Computed values

According to r2SCAN ΔSCF, C on Si's site next to vanadium (V, which isn't a vacancy) on Si's site in 4H-SiC (P63mc) (4H polytype, charge +1, on the Si site with 4 C at 1.88 to 1.89 Å and the Si site with 4 C at 1.89 to 1.90 Å, atom: V with 4 C at 1.91 to 1.97 Å, part of the defect) (remark: such values missed their lab check, which had only other elements) has an initial-state V 2p CLS vs. substitutional vanadium (V, not a vacancy) on the Si site in charge state +1 of -0.05 eV.